First-principles data

Crystal, Space group, Functional, Result
chromium vanadate, "Cc, #9", r2SCAN+U+rVV10, density 4.67 g/cm³; energy above competing phases 23 meV/atom
KLaTcO4, "Cmcm, #63", r²SCAN, density 5.76 g/cm³; energy above competing phases 15 meV/atom; cohesive energy 5.64 eV/atom
Ca5Sb3, P63/mcm, r2SCAN+rVV10, density 3.85 g/cm³; energy above competing phases 9 meV/atom; cohesive energy 3.62 eV/atom; states at Fermi level 0.09 per eV per atom
Sc2MoB4, "Imm2, #44", r²SCAN, density 5.04 g/cm³; energy above competing phases 67 meV/atom; cohesive energy 6.20 eV/atom; states at Fermi level 0.28 per eV per atom